DFT results

| compound | space group | functional | average electron effective mass [m0] |
|---|---|---|---|
| LaAcCrN$_{4}$ | P2$_{1}$/m | r²SCAN | 1.60 |
| CsI3 | Pnma | r2SCAN+rVV10 | 3.00 |
| VP$_{2}$O$_{7}$ | P2$_{1}$/c | r2SCAN+U | 34.00 |
| PuClF | P$\bar{6}$m2 | r²SCAN | 4.60 |
| Ca$_{6}$Mg$_{5}$Al$_{2}$Si$_{11}$O$_{36}$ | P1 | r²SCAN | 0.47 |
| Na$_{4}$(O$_{2}$)F$_{6}$ | P$\bar{1}$ | r²SCAN | 4.00 |
| BaCaAgBi | F$\bar{4}$3m | r2SCAN+rVV10 | 0.14 |
| Ba$_{2}$Cu$_{2}$NiF$_{12}$ | P$\bar{1}$ | r2SCAN+U | 2.70 |
| SrGaIrO5 | C2/c | r²SCAN | 4.90 |
| LiGaV$_{4}$O$_{8}$ | I$\bar{4}$ | r2SCAN+U | 13.00 |
| C10H10N4 | P-1 | r2SCAN+rVV10 | 3.30 |
| Cs$_{2}$GeTe$_{3}$O$_{12}$ | R$\bar{3}$m | r²SCAN | 0.28 |
| CaEu(OH)$_{2}$I$_{2}$ | Cm | r²SCAN | 0.33 |
| Sr6N3BrF2 | P-3m1 | r²SCAN | 0.42 |
| KSeF5 | Pnma | r²SCAN | 1.20 |
| CsCaInS$_{3}$ | Cmcm | r2SCAN+rVV10 | 0.39 |
| Ba$_{3}$Se$_{2}$S | P$\bar{3}$m1 | r2SCAN+rVV10 | 0.43 |
| (NH$_{4}$)$_{2}$CuBr$_{4}$·2H$_{2}$O | P4$_{2}$/mnm | r2SCAN+rVV10 | 34.00 |
| SrMn2(PO4)2 | P-1 | r2SCAN+U | 0.56 |
| CuAl$_{5}$Te$_{8}$ | F$\bar{4}$3m | r2SCAN+rVV10 | 0.63 |
| Am$_{2}$Hf$_{2}$O$_{7}$ pyrochlore | - | r²SCAN | 9.20 |
| CdSnBrCl3 | Cmcm | r2SCAN+rVV10 | 0.55 |
| SrPbGa4O8 | Imm2 | r²SCAN | 1.10 |
| HfTcPtAl | F$\bar{4}$3m | r²SCAN | 0.18 |
| Cs$_{2}$TcH$_{9}$ | P$\bar{6}$2m | r²SCAN | 2.20 |
| Gd2HfS5 | Pnma | r²SCAN | 0.88 |
| CaMg2TcN4 | Pmn21 | r²SCAN | 3.30 |
| CaMn$_{2}$Sb$_{2}$ | P$\bar{3}$m1 | r2SCAN+rVV10 | 0.89 |
| KAl$_{2}$VO$_{6}$ | C2/c | r²SCAN | 13.00 |
| MgUF$_{5}$ | C2/c | r2SCAN+U | 0.55 |
| La$_{2}$ZrO$_{5}$ | Pnma | r²SCAN | 2.60 |
| RbPb$_{2}$IO$_{6}$ | P2$_{1}$/c | r²SCAN | 1.10 |